We ran DFT (PBE) on a neutral missing N atom (v_N) (site 2 of 7) in Sc3In3GaN7 (scandium indium gallium nitride) in No. 8 (42-atom host supercell) (remark: doubtful) and found that its net spin moment of the cell is 0.034 μB and its largest spin moment on one atom is 0.004 μB.

We ran PET-MAD-S 1.6 (machine-learned potential) on InGaAsP in No. 156 and found that its volume is 24.3 Å³/atom.

We ran DFT (PBEsol) on intermetallic W3Mo2Ru in No. 38 (remark: doubtful: the cell and its end members may not have kept one structure) and found that its energy of mixing from WMo and WRu in the Amm2 structure is 92.56 meV/atom.

We ran DFT (PBEsol) on a neutral O vacancy (next to 1 Hf and 2 Ti) in HfTiO4 in I-4m2 (30-atom cell, from the pure elements) and found that its defect formation energy is 5.39 eV.

We ran PBE+D3(BJ) on a neutral missing Mg atom (v_Mg) in MgZnO2 (magnesium zinc oxide) in No. 115 (32-atom host supercell) and found that its net spin moment of the cell is 2 μB and its largest spin moment on one atom is 0.258 μB.

When the (11-20) surface of TiSiC2 in P3m1 (8.1 Å film) is calculated with DFT (PBE), the surface energy is 1.84 J/m2.

When BaCdSnH2 (barium cadmium tin hydride) in No. 156 is calculated with PBE+D3, the density of states within about 0.4 eV of the Fermi level is 0.050 states/eV per atom.

When Ag at the Au position (Ag_Au) in intermetallic LaAu in No. 63 (doped at 1 in 12, biaxially strained by -0.5% in the (001) plane) is calculated with vdW-DF (remark: doubtful: it includes the strain energy of another functional's geometry), the substitution energy is 1.15 eV.